Computed values

1. CsBiHf₂S₆ (C2/m, No. 12): r²SCAN+rVV10 net spin moment 0.00 μB per atom
2. Pt₂SnGe (Pmmn, No. 59): r2SCAN net spin moment 0.00 μB per atom
3. DyZnAsO (P4/nmm, No. 129): HSE06 (remark: 4f moments left out) net spin moment 0.00 μB per atom
4. BaPd₂Se₃ (P2₁2₁2₁, No. 19): r2SCAN net spin moment 0.00 μB per atom
5. Ti₆TaV₇S₂₆ (P3̄, No. 147): r2SCAN net spin moment 0.00 μB per atom
6. Ga4SbAs3 (P-43m): r²SCAN+rVV10 net spin moment 0.00 μB per atom
7. Ag₄ZrSnS₆ (P3, No. 143): r2SCAN net spin moment 0.00 μB per atom
8. CaGe₂O₅ (Pbam, No. 55): r2SCAN net spin moment 0.00 μB per atom